Computed values

single Co adatom on Al(111) with 0.25 ML Si substituted into the top layer / r²SCAN+rVV10 (remark: the adatom is metastable, as it's lower once it enters or rearranges the surface; it's partly embedded in the top layer; the added element's arrangement is assumed) / energy change on exchange with a surface atom -1.349 eV
a single Co adatom on Cu(100) with Pb in a quarter of its top layer / r²SCAN+rVV10 (remark: the adatom is metastable, as it's lower once it enters or rearranges the surface; the added element's arrangement is assumed) / energy change on exchange with a surface atom -0.993 eV
a single Al adatom on Ag(110) / r²SCAN+rVV10 / energy change on exchange with a surface atom -0.148 eV
isolated Ni adatom on Au(111) under 1.5% biaxial tensile strain / r²SCAN+rVV10 / energy change on exchange with a surface atom -0.452 eV
a single W adatom on Ru(0001) with Ge in a quarter of its top layer / GGA-PBEsol (remark: the added element's arrangement is assumed) / energy change on exchange with a surface atom -2.363 eV
adsorbed Mo monomer on a pseudomorphic Cu double layer on Pt(111) / GGA-PBEsol (remark: the adatom is metastable, as it's lower once it enters or rearranges the surface; it's partly embedded in the top layer; functionals disagree on its spin; the added element's arrangement is assumed) / energy change on exchange with a surface atom -0.580 eV
single cobalt atom on the (0001) face of titanium / GGA-PBEsol (remark: the adatom is metastable, as it's lower once it enters or rearranges the surface; the program warned about an electronic state; functionals disagree on its spin) / energy change on exchange with a surface atom -0.328 eV
single tantalum atom on the (100) face of iridium / r²SCAN+rVV10 / energy change on exchange with a surface atom -0.244 eV
single Co adatom on Mo(110) with 0.25 ML Zn substituted into the top layer / r²SCAN+rVV10 (remark: the added element's arrangement is assumed) / energy change on exchange with a surface atom -0.660 eV
adsorbed Ru monomer on a pseudomorphic Co double layer on Rh(111) / GGA-PBEsol (remark: it's partly embedded in the top layer; functionals disagree on its spin; the added element's arrangement is assumed) / energy change on exchange with a surface atom -0.232 eV